First-principles data

hydroxylated bixbyite In₂O₃(111) surface with 3.4 bridging OH groups per nm², surface In atom (bonded to 5 O, and to O of the adsorbate; 1.2 Å below the adsorbate-free surface's top heavy atom; In-O 2.10 to 2.34 Å, In-adsorbate O 2.33 Å) beside intact adsorbed HCOOH, areal coverage of 0.56 per square nanometer by HSE06 ΔSCF on r2SCAN+rVV10 geometries (remark: its calibration, in a metal, may not carry over; at best metastable, as a reacted form is lower) => core-level In 3d5/2 binding energy (from the vacuum level of the adsorbate-free surface, calibrated to one measured line) 448.40 eV